At the r2SCAN level, rhombohedral Ni3Mn2P (R-3m) shows a Ni–P nearest-neighbor distance of 2.25 Å and a Mn–Ni nearest-neighbor distance of 2.62 Å.

At the r2SCAN level, CuZnAuO4 (Imma) shows a Cu–O nearest-neighbor distance of 1.84 Å, a Zn–O nearest-neighbor distance of 1.94 Å and an Au–O nearest-neighbor distance of 1.99 Å.

According to r2SCAN+U, monoclinic SnCu3Cs2F12 (P21/c) has a Cu–F nearest-neighbor distance of 1.90 Å, a Sn–F nearest-neighbor distance of 1.97 Å and a Cs–F nearest-neighbor distance of 3.10 Å.

According to r2SCAN, orthorhombic ZnPd2Hf (Pmmn) has a Pd–Zn nearest-neighbor distance of 2.70 Å and a Hf–Pd nearest-neighbor distance of 2.73 Å.

According to r2SCAN+U, monoclinic VMgSi2O6 (C2/c) has a Si–O nearest-neighbor distance of 1.59 Å, a Mg–O nearest-neighbor distance of 2.02 Å and a V–O nearest-neighbor distance of 2.09 Å.

At the r2SCAN level, cubic GaCuSr (P213) shows a Cu–Ga nearest-neighbor distance of 2.37 Å and a Sr–Cu nearest-neighbor distance of 3.12 Å.

At the r2SCAN level, tetragonal CuNi12Cr3 (P4/mmm) shows a Ni–Cu nearest-neighbor distance of 2.48 Å, a shortest Ni–Ni bond length of 2.48 Å and a Cr–Ni nearest-neighbor distance of 2.49 Å.

At the r2SCAN+rVV10 level, monoclinic C35H27N3O2 (C2) shows a C–H nearest-neighbor distance of 1.08 Å, a C–N nearest-neighbor distance of 1.27 Å, a C–O nearest-neighbor distance of 1.36 Å and a shortest C–C bond length of 1.39 Å.